Relaxed structures from a DFT study of the reaction Zn(C2H5)2(g) → ZnC2H5* + C2H5* (dissociative adsorption; ZnC2H5 goes to the Sb atom and C2H5 to the Ga atom) at two bonded surface atoms (bare Ga and bare Sb) on clean GaSb(110)

They can include metastable forms and reference structures, such as a clean host or a free molecule. Learned potentials proposed many of the starting structures, and made any amorphous part.

A slab (C4Ga30H22Sb30Zn), relaxed in r2SCAN+rVV10 with the first 24 atoms held:
87
Lattice="12.9505 0 0 0 12.2098 0 0 0 27.5" pbc="T T F"
H 2.158 3.586 6
H 6.475 3.586 6
H 10.792 3.586 6
H 2.158 9.691 6
H 6.475 9.691 6
H 10.792 9.691 6
H 0 0.906 6.122
H 4.317 0.906 6.122
H 8.634 0.906 6.122
H 0 7.011 6.122
H 4.317 7.011 6.122
H 8.634 7.011 6.122
Ga 0 0 7.404
Ga 4.317 0 7.404
Ga 8.634 0 7.404
Sb 2.158 4.579 7.404
Sb 6.475 4.579 7.404
Sb 10.792 4.579 7.404
Ga 0 6.105 7.404
Ga 4.317 6.105 7.404
Ga 8.634 6.105 7.404
Sb 2.158 10.684 7.404
Sb 6.475 10.684 7.404
Sb 10.792 10.684 7.404
Ga 2.161 2.972 9.516
Ga 6.472 2.971 9.515
Ga 10.793 2.973 9.52
Ga 2.157 9.078 9.522
Ga 6.476 9.078 9.522
Ga 10.792 9.076 9.518
Sb 0.001 1.448 9.575
Sb 4.317 1.443 9.573
Sb 8.633 1.449 9.575
Sb 0 7.551 9.575
Sb 4.317 7.553 9.575
Sb 8.634 7.551 9.574
Sb 2.16 4.479 11.703
Sb 6.473 4.48 11.701
Sb 10.794 4.477 11.712
Ga 0.002 6.012 11.705
Ga 4.316 6.019 11.71
Ga 8.634 6.009 11.702
Sb 2.155 10.584 11.711
Sb 6.478 10.583 11.71
Sb 10.792 10.582 11.706
Ga 4.316 12.11 11.696
Ga 8.636 12.115 11.701
Ga 12.949 12.117 11.703
Sb 4.316 1.431 13.833
Sb 0.008 7.58 13.843
Sb 4.314 7.605 13.84
Sb 8.625 7.577 13.84
Sb 8.634 1.447 13.855
Sb 0.003 1.452 13.857
Ga 2.171 2.979 13.905
Ga 6.465 2.969 13.895
Ga 10.792 2.99 13.93
Ga 10.792 9.107 13.93
Ga 2.155 9.144 13.961
Ga 6.477 9.138 13.956
Ga 4.307 5.614 15.518
Ga 8.663 5.589 15.527
Ga 12.925 5.587 15.526
Ga 0.01 11.664 15.55
Ga 8.63 11.66 15.55
Ga 4.325 11.821 15.73
Sb 2.15 4.291 16.228
Sb 6.475 4.295 16.207
Sb 10.793 4.265 16.29
Sb 2.167 10.389 16.313
Sb 6.476 10.376 16.307
Sb 10.796 10.37 16.284
H 3.454 1.272 17.144
H 5.27 1.206 17.153
C 4.363 1.33 17.76
H 3.935 6.443 18.005
Zn 4.412 3.254 18.279
H 5.623 6.302 18.507
H 4.256 11.548 18.713
C 4.592 6.208 18.856
C 4.321 0.401 18.973
C 4.304 4.828 19.436
H 5.215 0.522 19.588
H 3.459 0.624 19.606
H 4.425 7.007 19.586
H 3.294 4.807 19.861
H 4.988 4.636 20.271

A slab (C4Ga30H22Sb30Zn), relaxed in r2SCAN+rVV10 with the first 24 atoms held:
87
Lattice="12.9505 0 0 0 12.2098 0 0 0 27.5" pbc="T T F"
H 2.158 3.586 6
H 6.475 3.586 6
H 10.792 3.586 6
H 2.158 9.691 6
H 6.475 9.691 6
H 10.792 9.691 6
H 0 0.906 6.122
H 4.317 0.906 6.122
H 8.634 0.906 6.122
H 0 7.011 6.122
H 4.317 7.011 6.122
H 8.634 7.011 6.122
Ga 0 0 7.404
Ga 4.317 0 7.404
Ga 8.634 0 7.404
Sb 2.158 4.579 7.404
Sb 6.475 4.579 7.404
Sb 10.792 4.579 7.404
Ga 0 6.105 7.404
Ga 4.317 6.105 7.404
Ga 8.634 6.105 7.404
Sb 2.158 10.684 7.404
Sb 6.475 10.684 7.404
Sb 10.792 10.684 7.404
Ga 2.16 2.97 9.515
Ga 6.472 2.971 9.516
Ga 10.791 2.971 9.518
Ga 2.156 9.079 9.521
Ga 6.477 9.079 9.521
Ga 10.791 9.079 9.52
Sb -0.001 1.448 9.576
Sb 4.316 1.443 9.574
Sb 8.633 1.448 9.576
Sb 4.317 7.555 9.572
Sb 8.634 7.551 9.575
Sb 12.949 7.551 9.574
Sb 2.16 4.478 11.702
Sb 6.472 4.477 11.705
Sb 10.791 4.473 11.712
Ga 4.317 6.016 11.701
Ga 8.633 6.007 11.702
Ga 12.948 6.006 11.7
Sb 2.155 10.585 11.708
Sb 6.478 10.585 11.71
Sb 10.791 10.585 11.71
Ga 4.316 12.113 11.7
Ga 8.633 12.12 11.707
Ga 12.949 12.119 11.706
Sb 4.316 1.428 13.844
Sb 0.004 7.57 13.838
Sb 4.315 7.602 13.828
Sb 8.626 7.57 13.84
Sb 0.004 1.455 13.862
Sb 8.626 1.456 13.862
Ga 2.175 2.983 13.908
Ga 6.456 2.985 13.915
Ga 10.791 2.991 13.934
Ga 2.149 9.133 13.948
Ga 6.481 9.133 13.95
Ga 10.79 9.102 13.93
Ga 4.317 5.612 15.501
Ga 8.656 5.581 15.529
Ga 12.922 5.582 15.528
Ga 0.003 11.659 15.545
Ga 8.622 11.66 15.545
Ga 4.313 11.799 15.728
Sb 2.162 4.305 16.234
Sb 6.468 4.305 16.244
Sb 10.79 4.263 16.296
Sb 2.154 10.366 16.299
Sb 6.472 10.368 16.301
Sb 10.788 10.37 16.281
H 3.438 1.175 17.123
H 5.255 1.173 17.205
C 4.32 1.243 17.778
Zn 4.277 3.144 18.341
H 4.329 11.435 18.681
H 4.391 5.626 18.755
C 4.263 0.282 18.964
C 4.232 4.767 19.417
H 3.331 0.404 19.519
H 2.063 4.98 19.562
H 5.082 0.473 19.661
H 5.097 4.742 20.088
C 2.94 4.947 20.215
H 2.944 5.875 20.795
H 2.782 4.127 20.92

A slab (C4Ga30H22Sb30Zn), relaxed in r2SCAN+rVV10 with the first 24 atoms held:
87
Lattice="12.9505 0 0 0 12.2098 0 0 0 27.5" pbc="T T F"
H 2.158 3.586 6
H 6.475 3.586 6
H 10.792 3.586 6
H 2.158 9.691 6
H 6.475 9.691 6
H 10.792 9.691 6
H 0 0.906 6.122
H 4.317 0.906 6.122
H 8.634 0.906 6.122
H 0 7.011 6.122
H 4.317 7.011 6.122
H 8.634 7.011 6.122
Ga 0 0 7.404
Ga 4.317 0 7.404
Ga 8.634 0 7.404
Sb 2.158 4.579 7.404
Sb 6.475 4.579 7.404
Sb 10.792 4.579 7.404
Ga 0 6.105 7.404
Ga 4.317 6.105 7.404
Ga 8.634 6.105 7.404
Sb 2.158 10.684 7.404
Sb 6.475 10.684 7.404
Sb 10.792 10.684 7.404
Ga 2.158 2.974 9.518
Ga 6.475 2.974 9.517
Ga 10.793 2.974 9.521
Ga 2.162 9.075 9.518
Ga 6.472 9.075 9.517
Ga 10.791 9.073 9.514
Sb 0 1.446 9.575
Sb 4.317 1.448 9.574
Sb 8.634 1.448 9.572
Sb 4.317 7.546 9.582
Sb 0.001 7.554 9.573
Sb 8.632 7.551 9.576
Sb 2.157 4.486 11.701
Sb 6.476 4.483 11.701
Sb 10.794 4.488 11.708
Ga 0.001 6.021 11.707
Ga 4.318 6.013 11.72
Ga 8.632 6.018 11.712
Sb 2.159 10.577 11.71
Sb 6.476 10.579 11.707
Sb 10.79 10.574 11.703
Ga 4.316 12.11 11.696
Ga 8.637 12.11 11.694
Ga 12.946 12.106 11.697
Sb 4.314 1.466 13.831
Sb 8.639 1.467 13.826
Sb 12.948 1.455 13.836
Ga 2.155 2.99 13.9
Ga 6.475 2.992 13.904
Ga 10.796 3.004 13.923
Sb 4.321 7.545 13.867
Sb 0.005 7.579 13.855
Sb 8.625 7.567 13.867
Ga 2.179 9.106 13.941
Ga 6.46 9.11 13.938
Ga 10.787 9.107 13.934
Ga 12.93 5.588 15.546
Ga 4.311 11.694 15.522
Ga 8.647 11.692 15.513
Ga 12.945 11.677 15.527
Ga 8.64 5.565 15.553
Ga 4.328 5.783 15.813
Sb 6.487 4.239 16.233
Sb 2.134 4.261 16.217
Sb 10.794 4.262 16.287
Sb 2.159 10.399 16.286
Sb 6.48 10.424 16.268
Sb 10.788 10.385 16.284
H 4.163 7.752 17.048
C 4.371 7.018 17.835
H 6.534 7.24 17.807
Zn 4.218 4.982 18.21
H 3.516 7.161 18.512
C 5.704 7.346 18.509
H 5.723 8.376 18.875
H 4.142 2.662 19.074
H 5.915 6.689 19.358
C 4.285 3.618 19.587
H 6.454 3.476 19.768
H 3.412 3.757 20.232
C 5.576 3.608 20.404
H 5.714 4.538 20.96
H 5.58 2.794 21.135
